formula  case  method  remark  result
clean (0001) surface of ruthenium  surface Ru atom (bonded to H and 9 Ru, and to C of the adsorbate; 0.1 Å above the adsorbate-free surface's top heavy atom) beside the adsorbed product of the step NMe2* → MeN=CH2* + H* (earlier: NMe2 is adsorbed alone), at a coverage of 0.99/nm²  r2SCAN+rVV10  the product may have lower forms  ruthenium–hydrogen bond length 1.83 angstrom; Ru-Ru bond length (min) 2.65 angstrom; longest Ru-Ru bond distance 2.74 angstrom; Ru(surface)-C(adsorbate) bond distance 2.12 angstrom
rearranged OH-terminated amorphous InGaZnO4 with 1.7 OH/nm² replaced by F  reaction OH(surface) + HF(g) → F(surface) + H2O(g), 1.16 nm² surface cell  HSE06//r2SCAN+rVV10  not checked against measurements; one patch of a glass that a learned potential made  mean energy of reaction for building up this coverage from zero -0.42 eV; coverage-averaged reaction energy, 0.9 nm⁻² → this coverage -0.39 eV
m-hafnium dioxide  complex of oxygen-site nitrogen and oxygen-site nitrogen, charge +2, spin 1, on the O site with 3 Hf at a mean 2.08 Å and the O site with 3 Hf at a mean 2.08 Å, about C1 symmetry, nucleus: O with 3 Hf at 2.06 to 2.11 Å, 2.66 Å from the atom with the most spin, mean of 2 alike  r2SCAN on HSE06 geometries  -  CQ(¹⁷O) -0.73 MHz; spin density integrated over the atom's Voronoi cell 0.027 electrons
otherwise Cl-terminated Si(001)-(2×1)  reaction NH3(g) → NH2* + H* (dissociative adsorption) at the two atoms of one dimer (bare Si and bare Si), 2.36 nm² supercell  r2SCAN+rVV10  -  μz(TS) − μz(initial surface) per cell with z pointing out of the surface 0.28 e Å; Hirshfeld charge Q_Hirsh (reacting N, TS) -0.20 e; Hirshfeld charge Q_Hirsh (reacting H, TS) 0.03 e; change in the cell's outward dipole (with the products adsorbed, from the surface before the step) 0.19 e Å
SF4 adsorbed on the amorphous SiO2 surface carrying 4.1 OH per square nanometre  not dissociated, surface concentration 0.69E14 cm-2  ωB97M-V//r2SCAN+rVV10  the same calculation in r2SCAN+rVV10 missed its lab check; one small patch, and a learned potential made the glass; the surface is metastable, as it has a lower form  E_ads (negative for stable adsorption) -0.61 eV
reaction Mo((CH3)3CN)2(N(CH3)2)2* + H* → Mo((CH3)3CN)2(N(CH3)2)* + HN(CH3)2* on Mo(321)  -  rev-vdW-DF2  this method missed its lab check; only an estimate, as no saddle converged  ΔE‡ from the separately adsorbed reactants 1.45 eV
β-carborundum  silicon-site barium, defect density 1e20 cm-3, +2 charge state, 4 unpaired spins, electron-phonon scattering not included  r2SCAN + T-matrix and Boltzmann transport  this method missed its lab check on dopants that give free carriers; the defect's scattering is probably a little low; leaves out scattering by the defect's spin or reorientation; may not be converged in the phonon mesh  lattice thermal conductivity at 300 K with a boundary scattering length of 20 nm 29.2 W m⁻¹ K⁻¹; lattice thermal conductivity at 300 K with a boundary scattering length of 100 nm 63.0 W m⁻¹ K⁻¹; lattice thermal conductivity at 300 K with a boundary scattering length of 1000 nm 98.1 W m⁻¹ K⁻¹